Formula, Symmetry, System, Theory, Result, experiment
Pd2InBi2, No. 123, -, r²SCAN, bulk modulus 58 GPa, -
BiMoI4Br2, No. 5, -, r2SCAN+rVV10, calculated minimum vertical gap between the valence and conduction bands 2.20 eV, -
LiAgMg2F6, No. 71, -, r²SCAN, ρ 4.16 g/cc; formation energy with respect to competing phases 45 meV atom⁻¹; cohesive energy 4.44 eV atom⁻¹, -
CoBrCl, Pmn21, -, r2SCAN+U, magnetic moment 0.00 Bohr magnetons per atom, -
LiZn2AlS4, No. 121, -, HSE06 with spin-orbit coupling, valley splitting at the valence band maximum (HSE06) 0.000 meV; E_g^dir − E_g (HSE06+SOC) 0.00 eV, -
Rb4Cu4Br8Cl3, No. 123, -, r2SCAN+rVV10, magnetic moment 0.03 Bohr magnetons per atom, -
LuOI, No. 129, -, GGA-PBE, formation energy per atom -2.62 eV atom⁻¹, -
Ni6Zn2CN, No. 123, -, r²SCAN, formation energy per atom -0.11 eV atom⁻¹, -
KAlO2, No. 122, start: r²SCAN, GW (G₀W₀@r2SCAN), calculated electronic band gap 7.30 eV, -
Nd4Ge2SeS, I-4m2, -, r2SCAN+rVV10, formation energy per atom -1.70 eV atom⁻¹, -
Na2S2O6, No. 43, -, HSE, calculated minimum vertical gap between the valence and conduction bands 7.30 eV, -
SrPdF4, No. 140, -, r²SCAN, ρ 4.95 g/cc; formation energy with respect to competing phases -6 meV atom⁻¹; cohesive energy 4.41 eV atom⁻¹, "density = 5 g/cm³ (KBrF4 type, X-ray)"
MnFeO2(OH)2, No. 31, -, r²SCAN, highest magnetic moment on any atom 3.73 Bohr magnetons; μ_0M_s 0.00 T; energetic preference for ferromagnetism over the lowest-lying alternative ordering -134 meV per magnetic atom, -
Al2O2BrCl, No. 25, -, HSE, calculated minimum vertical gap between the valence and conduction bands 5.82 eV, -
Ti6AlSi, P-6m2, -, r²SCAN, formation energy per atom -0.38 eV atom⁻¹, -
Ba3FeSbO7, No. 107, -, r2SCAN+U, formation energy per atom -2.50 eV atom⁻¹, -